Simulation summary

When Pd incorporated on the Mg sublattice (Pd(Mg)) in magnesium oxide (MgO) (1 of 27 replaced) is calculated with LDA+U, the net magnetic moment of the simulation cell (spin only) is 2 μB and the maximum spin magnetic moment on a single atom is 1.173 μB.

We ran PBEsol+U on Pb incorporated on the Al sublattice (Pb(Al)) in CrAlF₆ in R3̄ (1 of 4 replaced) and found that its net magnetic moment of the simulation cell (spin only) is 11 μB and its maximum spin magnetic moment on a single atom is 2.932 μB.

When a neutral K monovacancy (V(K)) in K₂NaInP₂ in C2/c (24-atom supercell) is calculated with r2SCAN, the net magnetic moment of the simulation cell (spin only) is 0.947 μB and the maximum spin magnetic moment on a single atom is 0.097 μB.

We ran rev-vdW-DF2 on Mn substituting for In in β-InSe in P63/mmc (1 in 16) and found that its net magnetic moment of the simulation cell (spin only) is 3.99 μB and its maximum spin magnetic moment on a single atom is 3.861 μB.

We ran AM05 on a neutral As vacancy (4-fold site) in Al3B3P4As2 in Cm (48-atom cell) and found that its net magnetic moment of the simulation cell (spin only) is 0.998 μB and its maximum spin magnetic moment on a single atom is 0.242 μB.

When Zn incorporated on the Ni sublattice (Zn(Ni)) in O1-nickel dioxide (doped with 5.56% zinc) is calculated with r²SCAN+rVV10, the net magnetic moment of the simulation cell (spin only) is 2 μB and the maximum spin magnetic moment on a single atom is 0.285 μB.

When a neutral Pt monovacancy (V(Pt)) (6-fold site) in MnPt₃O₆ in Cmmm (30-atom supercell) is calculated with r2SCAN (remark: not the ground state), the net magnetic moment of the simulation cell (spin only) is 11 μB.

We ran AM05 on Au substituting for Si in C40 CrSi2 in P6222 (1 in 18) (remark: doubtful) and found that its net magnetic moment of the simulation cell (spin only) is 0.003 μB and its maximum spin magnetic moment on a single atom is 0.001 μB.

When Cr incorporated on the Pd sublattice (Cr(Pd)) in PdIn in Pm3̄m (1 of 16 replaced) is calculated with AM05 (remark: doubtful), the net magnetic moment of the simulation cell (spin only) is 3.506 μB.

We ran TASK on Re incorporated on the Zn sublattice (Re(Zn)) in IGZO (InGaZnO₄) in R3m (1 of 4 replaced) (remark: doubtful) and found that its net magnetic moment of the simulation cell (spin only) is 0.105 μB and its maximum spin magnetic moment on a single atom is 0.011 μB.

When a neutral H monovacancy (V(H)) in potassium hexahydridosilicate (K₂SiH₆) in P3̄m1 (54-atom supercell) is calculated with r2SCAN, the net magnetic moment of the simulation cell (spin only) is 1 μB and the maximum spin magnetic moment on a single atom is 0.049 μB.

When O incorporated on the P sublattice (O(P)) (site 2 of 3) in Al₅P₃AsSb in R3m (1 of 12 replaced) is calculated with r2SCAN (remark: doubtful), the net magnetic moment of the simulation cell (spin only) is 0.996 μB.

We ran AM05 on a neutral Mn monovacancy (V(Mn)) in CsLiMnTe₂ in I4̄m2 (45-atom supercell) (remark: not the ground state) and found that its net magnetic moment of the simulation cell (spin only) is 38 μB and its maximum spin magnetic moment on a single atom is 4.532 μB.

When Cd substituting for Sc in ScBi2InO6 in R3 (25% Cd) is calculated with LAK, the net magnetic moment of the simulation cell (spin only) is 1 μB and the maximum spin magnetic moment on a single atom is 0.179 μB.

When a neutral C interstitial in RbCrC2O6 in R-3 (40-atom cell) is calculated with r2SCAN, the net magnetic moment of the simulation cell (spin only) is 12 μB and the maximum spin magnetic moment on a single atom is 2.578 μB.

We ran PBEsol on Ni incorporated on the Ag sublattice (Ni(Ag)) (site 2 of 2) in Ag₂GaBO₄ in I4̄ (doped with 25% nickel) and found that its net magnetic moment of the simulation cell (spin only) is 1.042 μB and its maximum spin magnetic moment on a single atom is 0.987 μB.